Calculated properties

compound & case & functional & remark & energy change on adsorption of the intact molecule (negative if bound) [eV] \\
\hline
amorphous SiO$_2$ with 4.1 OH/nm² & tetrakis(ethylmethylamido)hafnium adsorbed, 1.45 nm² cell & rev-vdW-DF2//r²SCAN+rVV10 & not checked against measurements; one patch of a glass that a learned potential made; the slab has a lower form & -1.33 \\
bare Ru(0001) & tetrakis(dimethylamido)hafnium adsorbed on a full inhibitor layer of benzenethiol (bound by PhSH → C6H5* + S* + ½ H2; 1.9 per nm²), 1.57 nm² cell & r²SCAN+rVV10 & not checked against measurements & -0.93 \\